Crystal; Space group; Functional; Result
Na4La3CeS8; R-3m; r²SCAN+rVV10; "average on-site force constant of Na 29 N/m; average on-site force constant of La 137 N/m; average on-site force constant of Ce 135 N/m; average on-site force constant of S 83 N/m"
sodium hexanitrorhodate(III) (Na3Rh(NO2)6); #166; r2SCAN; "average on-site force constant of Na 47 N/m; average on-site force constant of Rh 496 N/m; average on-site force constant of N 775 N/m; average on-site force constant of O 395 N/m"
Ti2(SO4)3; P-1; r²SCAN+U; "average on-site force constant of Ti 291 N/m; average on-site force constant of S 1239 N/m; average on-site force constant of O 375 N/m"
GeTeSe; #12; r²SCAN+rVV10; "average on-site force constant of Ge 164 N/m; average on-site force constant of Te 84 N/m; average on-site force constant of Se 97 N/m"
GaCaSrGeN; #11; r2SCAN; "average on-site force constant of Sr 75 N/m; average on-site force constant of Ca 94 N/m; average on-site force constant of Ga 186 N/m; average on-site force constant of Ge 110 N/m; average on-site force constant of N 149 N/m"
BaNiSe2O6; #15; r²SCAN+U; "average on-site force constant of Ba 87 N/m; average on-site force constant of Ni 191 N/m; average on-site force constant of Se 600 N/m; average on-site force constant of O 233 N/m"
Ag4CsCl7; #71; r²SCAN+rVV10; "average on-site force constant of Cs 19 N/m; average on-site force constant of Ag 78 N/m; average on-site force constant of Cl 50 N/m"
ZnCdSe2; #122; r²SCAN+rVV10; "average on-site force constant of Cd 92 N/m; average on-site force constant of Zn 98 N/m; average on-site force constant of Se 131 N/m"
YMoN3; Ama2; r2SCAN; "average on-site force constant of Y 154 N/m; average on-site force constant of Mo 609 N/m; average on-site force constant of N 252 N/m"
magnesium sesquicarbide (Mg2C3); #12; r2SCAN; "average on-site force constant of Mg 111 N/m; average on-site force constant of C 468 N/m"
indium(II) chloride (InCl2); #52; r²SCAN+rVV10; "average on-site force constant of In 113 N/m; average on-site force constant of Cl 69 N/m"
AlScBa2Te5; #36; r²SCAN+rVV10; "average on-site force constant of Ba 62 N/m; average on-site force constant of Sc 86 N/m; average on-site force constant of Al 124 N/m; average on-site force constant of Te 82 N/m"
CaHf(SO4)3; R3c; r2SCAN; "average on-site force constant of Ca 154 N/m; average on-site force constant of Hf 400 N/m; average on-site force constant of S 1276 N/m; average on-site force constant of O 382 N/m"
Be2(BO3)(OH)·H2O; #1; r²SCAN+rVV10; "average on-site force constant of Be 291 N/m; average on-site force constant of H 223 N/m; average on-site force constant of B 694 N/m; average on-site force constant of O 445 N/m"
thallium hexafluorosilicate (Tl2SiF6); #225; r2SCAN; "average on-site force constant of Tl 29 N/m; average on-site force constant of Si 603 N/m; average on-site force constant of F 165 N/m"
CoNiY2O6; #14; r²SCAN+U; "average on-site force constant of Y 211 N/m; average on-site force constant of Ni 239 N/m; average on-site force constant of Co 476 N/m; average on-site force constant of O 187 N/m"